First-principles data

We ran ωB97M-V//PBE0-D3(BJ) on the gas-phase reaction SiMe3(NEt2) + H2O → SiMe2(NEt2)(OH) + CH4 and found that its ΔrH(298 K) is -112.2 kJ mol⁻¹, its reaction Gibbs free energy at 298 K and 1 bar is -109 kJ mol⁻¹, its reaction Gibbs free energy at 500 K and 1 bar is -106 kJ mol⁻¹ and its reaction Gibbs free energy at 700 K and 1 bar is -103 kJ mol⁻¹.

We ran r2SCAN-D4//PBE0-D3(BJ) on the gas-phase reaction SbH2(NiPr2) → SbH2(NHiPr) + propene (remark: not checked against measurements) and found that its ΔrH(298 K) is 60.8 kJ mol⁻¹.

We ran PW6B95-D3(BJ)//ωB97X-D3(BJ) on the gas-phase reaction SiCl3(CH2CH2CH3) + Si(OH)(NH2)3 → Si(NH2)3(OSiCl2(CH2CH2CH3)) + HCl (second reactant: a molecular model of a silanol on nitride; surface modeled: silicon nitride) (remark: not checked against measurements) and found that its reaction enthalpy ΔHr (298 K) is -42.4 kJ mol⁻¹.

We ran PW6B95-D3(BJ)//ωB97X-D3(BJ) on vapor-phase H2 addition to WO2Cl2 producing WH(O)(OH)Cl2 (remark: not checked against measurements) and found that its reaction enthalpy ΔHr (298 K) is 40.1 kJ mol⁻¹.

We ran r2SCAN-D4//ωB97X-D3(BJ) on the gas-phase ligand exchange Ru(C2H5)Cp(CO)2 + SiH2Cl2 → RuHCp(CO)2 + SiHCl2CH2CH3 (remark: not checked against measurements) and found that its reaction enthalpy ΔHr (298 K) is -81.3 kJ mol⁻¹.

We ran ωB97M-V//ωB97X-D3(BJ) on the reaction Ta(N(CH3)2)5(g) + SiH4(g) → Ta(N(CH3)2)4(SiH3)(g) + HN(CH3)2(g) (remark: not checked against measurements) and found that its reaction enthalpy ΔHr (298 K) is 66.7 kJ mol⁻¹, its ΔGr at 1 bar and 100 °C is 49.6 kJ mol⁻¹, its ΔGr at 1 bar and 200 °C is 45.3 kJ mol⁻¹, its ΔGr at 1 bar and 300 °C is 40.9 kJ mol⁻¹ and its ΔGr at 1 bar and 400 °C is 36.7 kJ mol⁻¹.

We ran ωB97M-V//ωB97X-D3(BJ) on the gas-phase ligand exchange ScBr3 + SiH2Cl2 → ScBr2Cl + SiH2BrCl (remark: not checked against measurements) and found that its reaction enthalpy ΔHr (298 K) is 5.5 kJ mol⁻¹, its ΔGr at 1 bar and 100 °C is -1.0 kJ mol⁻¹, its ΔGr at 1 bar and 200 °C is -2.8 kJ mol⁻¹, its ΔGr at 1 bar and 300 °C is -4.7 kJ mol⁻¹ and its ΔGr at 1 bar and 400 °C is -6.6 kJ mol⁻¹.

We ran PBE0-D3(BJ) on the gas-phase reaction SbBr3 + HF → SbFBr2 + HBr (remark: not checked against measurements) and found that its ΔrH(298 K) is 35.2 kJ mol⁻¹ and its reaction entropy at a temperature of 298 K and a pressure of 1 bar is 15 J/(mol K).

When the exchange reaction ZrCl4(g) + SiH2I2(g) → ZrCl3I(g) + SiH2ClI(g) is calculated with r2SCAN-D4//ωB97X-D3(BJ) (remark: not checked against measurements), the reaction enthalpy ΔHr (298 K) is 0.8 kJ mol⁻¹.

We ran ωB97M-V//ωB97X-D3(BJ) on the gas-phase reaction C6H5NH2 + SiCl(OSiH3)3 → HCl + Si(OSiH3)3(NHC6H5) (second reactant: a molecular model of a chloride; surface modeled: silica) (remark: not checked against measurements) and found that its reaction enthalpy ΔHr (298 K) is 20.3 kJ mol⁻¹, its ΔGr at 1 bar and 100 °C is 41.1 kJ mol⁻¹, its ΔGr at 1 bar and 200 °C is 46.7 kJ mol⁻¹, its ΔGr at 1 bar and 300 °C is 52.2 kJ mol⁻¹ and its ΔGr at 1 bar and 400 °C is 57.6 kJ mol⁻¹.

When the gas-phase reaction WO2F2 + NH3 → WO2F(NH2) + HF is calculated with ωB97M-V//PBE0-D3(BJ) (remark: not checked against measurements), the ΔrH(298 K) is 31.8 kJ mol⁻¹, the reaction Gibbs free energy at 298 K and 1 bar is 33 kJ mol⁻¹, the reaction Gibbs free energy at 500 K and 1 bar is 33 kJ mol⁻¹ and the reaction Gibbs free energy at 700 K and 1 bar is 32 kJ mol⁻¹.

We ran r2SCAN-D4//PBE0-D3(BJ) on the gas-phase reaction In(OiPr)3 → In(OH)(OiPr)2 + propene (remark: not checked against measurements) and found that its ΔrH(298 K) is 68.8 kJ mol⁻¹.

When the gas-phase reaction Al(CH3CH(CH2)CH3)2(CH3O) → Al(CH3O) + CH3CH(CH3)CH2CH2CH(CH3)CH3 is calculated with r2SCAN+rVV10//PBE0-D3(BJ) (remark: not checked against measurements), the heat of reaction, ΔH, at 298 K is 96.6 kJ mol⁻¹.

When the gas-phase reaction ZnCl(NHiPr) → ZnHCl + HN=CMe2 is calculated with r2SCAN-D4//PBE0-D3(BJ) (remark: not checked against measurements), the ΔrH(298 K) is 83.1 kJ mol⁻¹.

When the gas-phase abstraction SiHCl3 + CF3 → SiCl3 + CHF3 is calculated with ωB97M-V//ωB97X-D3(BJ), the reaction enthalpy ΔHr (298 K) is -56.9 kJ mol⁻¹, the ΔGr at 1 bar and 100 °C is -57.1 kJ mol⁻¹, the ΔGr at 1 bar and 200 °C is -57.0 kJ mol⁻¹, the ΔGr at 1 bar and 300 °C is -56.7 kJ mol⁻¹ and the ΔGr at 1 bar and 400 °C is -56.4 kJ mol⁻¹.

When the gas-phase oxidative addition of NH3 to Ir(CH2CHCH2)(CO)2 to form IrH(CH2CHCH2)(NH2)(CO)2 is calculated with r2SCAN-D4//ωB97X-D3(BJ) (remark: the same calculation in ωB97M-V missed its lab check on transition metals' reaction enthalpies; a species has a lower, rearranged form), the reaction enthalpy ΔHr (298 K) is 36.4 kJ mol⁻¹.

When the gas-phase reaction Mo(CH2CHCH2)Cp(CO)2 → MoCp(CO)2 + CH2CHCH2 is calculated with RPBE//PBE0-D3(BJ) (remark: not checked against measurements; a ground state's spin is unsure), the heat of reaction, ΔH, at 298 K is 265.6 kJ mol⁻¹.

When the gas-phase reaction AlH3 → AlH + H2 is calculated with optB88-vdW//PBE0-D3(BJ) (remark: the same calculation in ωB97M-V missed its lab check), the heat of reaction, ΔH, at 298 K is 113.6 kJ mol⁻¹.

We ran rev-vdW-DF2//PBE0-D3(BJ) on the gas-phase reaction W((CH3)3CN)2(N(CH3)2)2 → W((CH3)3CN)2(N(CH3)2) + N(CH3)2 (remark: not checked against measurements) and found that its heat of reaction, ΔH, at 298 K is 351.1 kJ mol⁻¹.

When the gas-phase oxidative addition RhCl3 + NH3 → RhH(NH2)Cl3 is calculated with PBE0-D3(BJ)//ωB97X-D3(BJ) (remark: the same calculation in ωB97M-V missed its lab check on transition metals' reaction enthalpies; a ground state's spin is unsure; a species has a lower, rearranged form), the reaction enthalpy ΔHr (298 K) is 17.6 kJ mol⁻¹.

When the exchange reaction Ta(CH3)3Cl2(g) + BH3(g) → TaH(CH3)3Cl(g) + BH2Cl(g) is calculated with PW6B95-D3(BJ)//ωB97X-D3(BJ) (remark: not checked against measurements), the reaction enthalpy ΔHr (298 K) is 82.7 kJ mol⁻¹.

When the gas-phase reaction RuCp2 + Si(CH3)(OSiH3)3 → Ru(CH3)Cp + Si(OSiH3)3(cyclo[CHCHCHCHCH]) (second reactant: a molecular model of a methyl; surface modeled: a low-k organosilicate) is calculated with r2SCAN-D4//ωB97X-D3(BJ) (remark: not checked against measurements), the reaction enthalpy ΔHr (298 K) is 356.5 kJ mol⁻¹.

We ran CCSD(T)//PBE0-D3(BJ) on the gas-phase reaction Ti(NMe2)3(OtBu) → Ti(NMe2)3(OH) + Me2C=CH2 (remark: not checked against measurements) and found that its ΔrH(298 K) is 79.1 kJ mol⁻¹.

When the gas-phase reaction B(OiPr)3 → BH(OiPr)2 + Me2CO is calculated with ωB97M-V//PBE0-D3(BJ) (remark: not checked against measurements), the ΔrH(298 K) is 174.4 kJ mol⁻¹, the reaction Gibbs free energy at 298 K and 1 bar is 113 kJ mol⁻¹, the reaction Gibbs free energy at 500 K and 1 bar is 70 kJ mol⁻¹ and the reaction Gibbs free energy at 700 K and 1 bar is 27 kJ mol⁻¹.

We ran PBE0-D3(BJ) on the gas-phase reaction Al(Me-amd)I2 → Al(Me-amd)I + I (Me-amd: N,N'-dimethylacetamidinate) (remark: not checked against measurements) and found that its heat of reaction, ΔH, at 298 K is 353.7 kJ mol⁻¹ and its entropy change on reaction at a temperature of 298 K and a pressure of 1 bar is 141 J/(mol K).

We ran r2SCAN-D4//ωB97X-D3(BJ) on the reaction Al(CH3)2Cl(g) + Si2H6(g) → Al(SiH3)(CH3)2(g) + SiH3Cl(g) (remark: not checked against measurements) and found that its reaction enthalpy ΔHr (298 K) is 86.6 kJ mol⁻¹.

We ran ωB97M(2)//PBE0-D3(BJ) on the gas-phase reaction LaI3 + H2O → LaI2(OH) + HI (remark: not checked against measurements) and found that its ΔrH(298 K) is 32.2 kJ mol⁻¹.

We ran r2SCAN-D4//PBE0-D3(BJ) on the gas-phase reaction GeH3(NHtBu) → GeH2 + tBuNH2 (remark: not checked against measurements) and found that its ΔrH(298 K) is 158.7 kJ mol⁻¹.

We ran PW6B95-D3(BJ)//ωB97X-D3(BJ) on the exchange reaction GeCl4(g) + SiH(CH3)3(g) → GeHCl3(g) + SiCl(CH3)3(g) (remark: not checked against measurements) and found that its reaction enthalpy ΔHr (298 K) is -54.7 kJ mol⁻¹.

We ran optB88-vdW//PBE0-D3(BJ) on the gas-phase reaction AlH2Cp → AlH2 + Cp (remark: not checked against measurements) and found that its heat of reaction, ΔH, at 298 K is 310.2 kJ mol⁻¹.

When the gas-phase reaction Al(CH3CH(CH3)O)(CH3)2 + SiH3OH → Al(OSiH3)(CH3)2 + CH3CH(CH3)OH (second reactant: a molecular model of a lone silanol, in its smallest model; surface modeled: silica) is calculated with PW6B95-D3(BJ)//ωB97X-D3(BJ) (remark: not checked against measurements), the reaction enthalpy ΔHr (298 K) is -25.4 kJ mol⁻¹.

We ran PW6B95-D3(BJ)//ωB97X-D3(BJ) on the reaction WBr5(g) + SiH4(g) → W(SiH3)Br4(g) + HBr(g) (remark: not checked against measurements; strong spin-orbit coupling is left out) and found that its reaction enthalpy ΔHr (298 K) is 69.2 kJ mol⁻¹.